DFT results

Calculations on a Zn atom (bonded to 4 O; 3.19 Å from the defect) at interstitial H (charge -1; as H on metal; nearest metals Zn at 1.6 Å, Zn at 1.7 Å, Zn at 2.8 Å, Zn at 3.1 Å and Zn at 3.2 Å) in amorphous In-Zn oxide (In:Zn = 1:3) with r2SCAN (remark: such values missed their lab check; a learned potential made the glass; usually not the lowest form at this charge; includes a lasting rearrangement of the glass) yield a QCC C_Q for Zn-67 of 11.6 MHz and an EFG asymmetry parameter η of 0.48. With LAK on r2SCAN geometries, we obtain for a Zn atom (bonded to 4 O; 3.36 Å from the defect) at an O vacancy holding one H (charge +1; as H on metal; the missing O was bonded to 1 Ga and 2 Zn; nearest metals Ga at 1.8 Å, Zn at 1.9 Å, Zn at 2.6 Å, Zn at 3.4 Å and Ga at 3.4 Å) in amorphous ternary oxide containing gallium and zinc in a mole ratio of 1 to 2 (remark: such values missed their lab check; a learned potential made the glass) a QCC C_Q for Zn-67 of 26.1 MHz. Calculations on a Zn atom (bonded to 4 O; 3.65 Å from the defect) at an O vacancy (charge +2; the missing O was bonded to 1 Ga and 3 Zn; nearest metals Zn at 2.2 Å, Zn at 2.4 Å, Zn at 2.8 Å, Ga at 2.9 Å and Ga at 3.1 Å) in amorphous ternary oxide containing gallium and zinc in a mole ratio of 1 to 5 with r2SCAN (remark: such values missed their lab check; a learned potential made the glass; includes a lasting rearrangement of the glass) yield a QCC C_Q for Zn-67 of 10.3 MHz and an EFG asymmetry parameter η of 0.58.